First-principles data

adsorbed IrF₆ on the Si-terminated (011) facet of IrSi (axes chosen so that b < a < c) by optB88-vdW//rev-vdW-DF2 (remark: the same calculation in rev-vdW-DF2 missed its lab check) => adsorption energy (negative if bound) -4.59 eV, formation energy (against Ir(s), HF(g) and H2(g)) 1.00 eV
gaseous [(LiCl)2]⁺, doublet, cation of: lithium chloride dimer by ωB97X-D3(BJ) => Li-Li distance 3.779 Å, shortest Li-Cl distance 2.299 Å
bixbyite In₂O₃ in Ia3̄, P dopant on an In site, charge +2, C2 symmetry, atom: the defect's P, with 4 O as neighbours by r2SCAN meta-GGA => on-site force constant (stiffest axis, with all other atoms held) 59.7 eV/Å², on-site force constant (middle axis, with all other atoms held) 48.0 eV/Å², on-site force constant (softest axis, with all other atoms held) 44.7 eV/Å²
HfO2 in P21/c, baddeleyite structure, axes a < b < c, β = 100°, in biaxial tension in (100), equal strains in the plane, free along its normal by DFT (PBEsol) => mean in-plane true stress (at 0.8% biaxial strain) 3.27 GPa, mean in-plane true stress (at 2% biaxial strain) 7.84 GPa, mean in-plane true stress (at 3% biaxial strain) 11.1 GPa, mean in-plane true stress (at 4% biaxial strain) 13.9 GPa, mean in-plane true stress (at 5% biaxial strain) 15.4 GPa, mean in-plane true stress (at 5.2% biaxial strain) 15.3 GPa
tetragonal NiRhP in P4/nmm, r2SCAN structure by r²SCAN + Boltzmann transport with a constant mean free path (remark: not checked against measurements) => transverse orbital magnetoresistance Δρ/ρ (averaged over three axes, with field times mean free path at 100 T nm) 1.1 %, transverse orbital magnetoresistance Δρ/ρ (averaged over three axes, with field times mean free path at 1000 T nm) 39 %, longitudinal orbital magnetoresistance Δρ/ρ (averaged over three axes, with field times mean free path at 100 T nm) 1.1 %, longitudinal orbital magnetoresistance Δρ/ρ (averaged over three axes, with field times mean free path at 1000 T nm) 23 %
reduced-density amorphous InGaZnO₄ (ρ = 4.75 g cm⁻³), H atom (neighbours In at 2.03 Å (which has 5 O), In at 2.07 Å (5 O), In at 2.35 Å (4 O); nearest O at 2.64 and 2.70 Å) at an O vacancy holding one H (charge +1; as H on metal; the missing O was bonded to 3 In; nearest metals In at 2.0 Å, In at 2.2 Å, In at 2.3 Å, Ga at 3.2 Å and Zn at 3.6 Å) by HSE06 on r²SCAN geometries (remark: such values missed their lab check, which had only other elements; a learned potential made the glass) => quadrupole coupling C_Q of ²H 0.029 MHz, field-gradient asymmetry η 0.45
a-TiO₂ (4.1 OH/nm²), reaction O-H* + MoCl5 → O-MoCl4* + HCl at a full inhibitor layer of ethanol (bound by EtOH + OH* → C2H5O* + H2O; 4.1 per nm²), less one molecule per cell,, 1.46 nm² cell, gas at 10 Pa by transition-state theory on optB88-vdW//r²SCAN+rVV10 (remark: not checked against measurements; from a constrained structure, not a true saddle; one patch of a glass that a learned potential made; other bonds change too; the products lie above the transition state; with estimated vibrations) => log10 of the net rate per site in s⁻¹, ignoring competing reactions (250 °C) 2.2, log10 of the net rate per site in s⁻¹, ignoring competing reactions (400 °C) 1.5, log10 of the net rate per site in s⁻¹, ignoring competing reactions (550 °C) 1.0
reaction Hacac* → acac* + H* on Al-terminated RuAl(100), Hacac: acetylacetone (enol), acac: acetylacetonate by rev-vdW-DF2 => O-H distance in the transition state (breaking bond) 1.18 Å, magnitude of the transition state's imaginary frequency (rigid slab) 1040 cm-1, net Bader charge on the adsorbate in the transition state -2.06 e, zero-point correction to the forward barrier -0.14 eV
sphalerite ZnSe, Si dopant on a Zn site by HSE06 hybrid DFT (remark: a further charge may be stable) => highest stable charge 2 e, lowest stable charge 0.00 e
gaseous FeCp(CO)⁻, anion of: carbonyl(cyclopentadienyl)iron by ωB97M-V//ωB97X-D3(BJ) (remark: spin-contaminated) => ground-state spin multiplicity 3
PH₂_ads → PH_ads + H_ads on silicon-terminated tetragonal MoSi₂(112) by RPBE//rev-vdW-DF2 => activation barrier from the adsorbed reactant 0.78 eV
bare W(110) slab, Mo(CO)6 adsorbed on a full inhibitor layer of 1,2,4-triazole (bound by triazole → C2H3N3*; 2.7 per nm²), less one molecule per cell,, 1.48 nm² cell by transition-state theory on r²SCAN+rVV10 (remark: not checked against measurements; with estimated vibrations) => Arrhenius activation energy of molecular desorption (250 °C) 5.19 eV, log10 of the prefactor of molecular desorption in s⁻¹ (250 °C) 19.5, log10 of the rate constant of molecular desorption in s⁻¹ (150 °C) -42.4, log10 of the rate constant of molecular desorption in s⁻¹ (250 °C) -30.5, log10 of the rate constant of molecular desorption in s⁻¹ (350 °C) -22.5
Si2ON2 in Cmc21, K on Si's site, with the pure elements as reservoirs by r²SCAN with HSE06 band edges (remark: not converged with the cell's size; not checked against measurements) => formation energy with Fermi level in mid gap 8.45 eV, most stable charge with Fermi level in mid gap -2 e
O vacancy holding one H in amorphous In-Ga oxide (In:Ga = 2:1) by HSE06 (relaxed in HSE06) (remark: a learned potential made the glass; not checked against measurements; in r2SCAN it would probably ionise first at some sites) => standard deviation over sites of the lowest single-hop barrier (charge +1, H moves among the metals) 0.66 eV, standard deviation over sites of the lowest single-hop barrier (charge +1, from H on metal to a hydroxyl) 0.34 eV
cubic InP in F4̄3m, H in an interstitial position, charge +1 by PBEsol (partly with r²SCAN force constants) + T-matrix (remark: not checked against measurements; the defect's scattering is probably a little low; a weak resonance can come from the cell's size; rough, as an atom is too loosely held to be harmonic) => resonant phonon-scattering frequency 1.1 THz
gas-phase dissociation GeEt4 → GeEt3 + C2H5 by PBE0-D3(BJ)//ωB97X-D3(BJ) (remark: not checked against measurements) => bond dissociation energy at 0 K 3.14 eV
an isolated pair of neutral Be and Hf atoms, lowest electronic state found, relative to the separate atoms by scalar-relativistic PBE0 (remark: not checked against measurements; lacks spin-orbit coupling, which matters here) => interaction energy (0.7 Å apart) 156.0 eV, interaction energy (0.8 Å apart) 95.69 eV, interaction energy (0.9 Å apart) 59.02 eV, interaction energy (1 Å apart) 36.60 eV, interaction energy (1.1 Å apart) 22.99 eV, interaction energy (1.2 Å apart) 14.77 eV
orthorhombic Ga in Cmcm, r2SCAN structure, axes a < c < b by LAK (remark: the lattice has imaginary phonons at 295 K in one or more functionals) => mean Fermi velocity 16.8 ×10⁵ m/s
cubic Ta in Im3̄m, unsupported (110) film with a thickness of 1.17 nm, made, 5 atomic layers, with 6.5 N atoms/nm² adsorbed in an ordered layer on the top face, 300 K, current along [001] by RPBE on rescaled r²SCAN geometries (remark: not checked against measurements) => ballistic conductance per width (Fermi level shifted by -0.2 eV) 21.6 G₀/nm, ballistic conductance per width (Fermi level shifted by -0.1 eV) 21.4 G₀/nm, ballistic conductance per width (Fermi level shifted by +0.1 eV) 19.0 G₀/nm, ballistic conductance per width (Fermi level shifted by +0.2 eV) 18.4 G₀/nm
monoclinic Ga₂O₃, Mg dopant on a Ga site, on the Ga site with 6 O neighbours at a mean 2.00 Å, net spin 2 μB at charge +1 and 1 μB at charge 0, in a metastable form at charge 0 by HISS (remark: the carrier changes its orbital on the way; such barriers missed their lab check, and real ones can be far lower) => Marcus capture barrier (electron capture at charge +1) 1.77 eV
otherwise H-covered Si(110), reaction AsH2* + H* → AsH* + H2(g) (elimination from an adsorbed fragment; the group's H leaves with the other site's H) at two bonded surface atoms (Si-AsH2 and Si-H), 1.25 nm² cell by rev-vdW-DF2//r²SCAN+rVV10 (remark: not checked against measurements) => reaction energy (to the separated products, at the best site found) 1.26 eV
fluorite-type CoSi₂ by PBEsol + Boltzmann transport with electron-phonon scattering (remark: the same calculation in r2SCAN missed its lab check) => phonon-limited resistivity at 295 K 8.92 μΩ cm, electron mean free path at 295 K, as ρλ over the phonon-limited resistivity 10.3 nm
the gas-phase oxidative addition IrCl(CO)2 + SiH2Cl2 → IrH(SiHCl2)Cl(CO)2 by ωB97X-D3(BJ) => reaction entropy at 298 K and 1 bar -171.5 J/(mol K), zero-point contribution to the reaction enthalpy 3.4 kJ/mol
clean (0001) face of Al₂O₃ in the alpha phase, C atom (bonded to 3 H and N; one of 2 alike) of intact adsorbed HNMe2, coverage 0.73 per nm² by r²SCAN+rVV10 => bond length C-H 1.09 Å, bond length C-N 1.48 Å, height above the adsorbate-free surface's top heavy atom 2.8 Å
GaP (001) 2x2 with H surface termination, reaction As4(g) → As4* (adsorption of a growth species), one H on each dimer, 1.18 nm² cell by r²SCAN+rVV10 => change in the cell's outward dipole (with the molecule adsorbed, from the slab before adsorption) 0.07 e Å
Si-C bond oxidation by H₂SO₅(aq) (low-k organosilicate, cluster model SiF₃-CH₃), 3 further explicit waters, etchant at 1 mol/L, its parts already together, multistep oxidation by ωB97M-V/SMD//B3LYP-D4 (remark: this method missed its lab check; B3LYP-D4 and ωB97M-V disagree, so the saddle may be misplaced; probably too high, as this functional overestimates saddles with a long O-O bond) => gas-phase electronic part of the Gibbs energy barrier at 25 °C 207.9 kJ/mol, continuum solvation part of the Gibbs energy barrier at 25 °C -105.9 kJ/mol, zero-point part of the Gibbs energy barrier at 25 °C 2.5 kJ/mol, thermal enthalpy part of the Gibbs energy barrier at 25 °C -1.5 kJ/mol, entropic (-TΔS) part of the Gibbs energy barrier at 25 °C 55.6 kJ/mol
monoclinic ZrO₂, S dopant on an O site, on the O site with 3 Zr neighbours at a mean 2.09 Å, net spin 1 μB at charge +1 and 0 μB at charge 0 by r2SCAN meta-GGA (remark: it has rearranged away from the named sites; one charge is never the lowest (negative U); the host also self-traps holes; such barriers missed their lab check, and real ones can be far lower) => Marcus capture barrier (hole capture at charge 0) 0.00 eV
gaseous Ga(OH)⁺, doublet, cation of: hydroxogallium by ωB97X-D3(BJ) => harmonic wavenumber (mode 1 of 3 in ascending order) 631 cm-1, harmonic wavenumber (mode 2 of 3 in ascending order) 818 cm-1, harmonic wavenumber (mode 3 of 3 in ascending order) 3759 cm-1
amorphous oxide with a metal composition of In:Ga:Zn = 1:1:2, O atom (of a hydroxyl; neighbours Zn at 2.13 Å (which has 4 O), In at 2.17 Å (5 O), In at 2.39 Å (5 O); H at 1.018 Å; 1.02 Å from the defect) at interstitial H (charge +1; as a hydroxyl; nearest metals In at 2.5 Å, Zn at 2.5 Å, In at 2.7 Å, In at 2.7 Å and Zn at 2.7 Å), 1 eV broadening, energy scale calibrated to ZnO's measured peak by LAK with a full core hole on r²SCAN geometries (remark: such values missed their lab check; a learned potential made the glass) => onset of the O K-edge absorption (where the cross-section reaches 0.25 Mb) 533.16 eV, centroid of the O K-edge absorption (over 528 to 548 eV) 539.12 eV, peak energy of the O K-edge absorption (1st of 3 peaks) 534.6 eV, peak energy of the O K-edge absorption (2nd of 3 peaks) 539.3 eV, peak energy of the O K-edge absorption (3rd of 3 peaks) 546.2 eV
gas-phase dissociative attachment (e + Be(OH)₂ → OH + Be(OH)⁻) by r²SCAN-D4//ωB97X-D3(BJ) (remark: not checked against measurements) => thermochemical threshold energy at 0 K 5.02 eV
amorphous oxide with a metal composition of In:Ga:Zn = 2:1:1, O atom (bonded to 2 In and 1 Ga at 1.90 to 2.14 Å), defect-free, quenched sample 3 by LAK on r²SCAN geometries (remark: such values missed their lab check; a learned potential made the glass) => quadrupole coupling C_Q of ¹⁷O 3.98 MHz
non-crystalline In-Ga oxide of metal composition In:Ga = 1:5, O atom (of a hydroxyl; neighbours Ga at 1.88 Å (which has 4 O), In at 2.14 Å (6 O); H at 0.973 Å; 0.97 Å from the defect) at interstitial H (charge +1; as a hydroxyl; nearest metals Ga at 2.4 Å, Ga at 2.6 Å, In at 2.7 Å, Ga at 2.9 Å and Ga at 3.6 Å) by r2SCAN meta-GGA (remark: such values missed their lab check; a learned potential made the glass; the sign means little, as η is near 1) => quadrupole coupling C_Q of ¹⁷O -6.02 MHz, field-gradient asymmetry η 1